Calculated properties

crystal; symmetry; case; theory; result
tetragonal NaCa2PO; P4/mmm; -; MACE-MPA-0+D3(BJ) (machine-learned potential); lowest optical phonon frequency at Γ (imaginary shown as negative) 76.25 1/cm
monoclinic ScSbO4; C2/m; -; HSE06; lowest optical phonon frequency at Γ (imaginary shown as negative) 106.1 1/cm
tetragonal silver aluminium telluride (AgAlTe2); I-42d; at 2 GPa; PBEsol; "lowest optical phonon frequency at Γ (imaginary shown as negative) 26.29 1/cm; κ_l,avg (300 K) 1.866 W/m·K; lattice thermal conductivity κ_⊥ (normal to c) at 300 K 1.944 W/m·K; c-axis lattice thermal conductivity at 300 K 1.710 W/m·K; average κ_L at 300 K (isotopically pure) 1.876 W/m·K"
NbSe2Br2; P-1; -; rVV10; lowest optical phonon frequency at Γ (imaginary shown as negative) 57.93 1/cm
rhombohedral InYTe2; R3m; on the lattice of InBiTe2; PBEsol; lowest optical phonon frequency at Γ (imaginary shown as negative) 55.67 1/cm
monoclinic zirconium trisulfide (ZrS3); P21/m; +1.5% uniaxial strain along [100]; MACE-MPA-0+D3(BJ) (machine-learned potential); lowest optical phonon frequency at Γ (imaginary shown as negative) 58.15 1/cm
tetragonal Sc2ZrIn; P4/mmm; +1% biaxial strain in the (001) plane; PBEsol; lowest optical phonon frequency at Γ (imaginary shown as negative) 107.7 1/cm
Pb4GeSe3Te2; R3m; -; PET-OMat-S (machine-learned potential); lowest optical phonon frequency at Γ (imaginary shown as negative) -66.66 1/cm
orthorhombic HfPtSi; Imm2; -; MACE-MPA-0 (machine-learned potential); lowest optical phonon frequency at Γ (imaginary shown as negative) 75.51 1/cm
D03 triiron aluminide; -; +1% biaxial strain in the (001) plane; SevenNet-0 (machine-learned potential); lowest optical phonon frequency at Γ (imaginary shown as negative) 146.9 1/cm
tetragonal KMgBN2; I-4m2; -; PET-OMAD-S (machine-learned potential); lowest optical phonon frequency at Γ (imaginary shown as negative) -186.3 1/cm
tetragonal Na2CdSnTe4; I-4; -; MACE-MPA-0 (machine-learned potential); lowest optical phonon frequency at Γ (imaginary shown as negative) 30.23 1/cm
HfZr2SiC4; P3m1; +0.75% biaxial strain in the (11-20) plane; PBEsol; lowest optical phonon frequency at Γ (imaginary shown as negative) 42.47 1/cm
tetragonal Nb2Fe; I4/mcm; -; PBEsol; lowest optical phonon frequency at Γ (imaginary shown as negative) 112.8 1/cm
tetragonal Cs5AuO2Se; P4/mmm; on the lattice of Cs5AuO2Te; LDA; lowest optical phonon frequency at Γ (imaginary shown as negative) 21.21 1/cm
hexagonal WPd3; P63/mmc; -; r2SCAN; lowest optical phonon frequency at Γ (imaginary shown as negative) 94.28 1/cm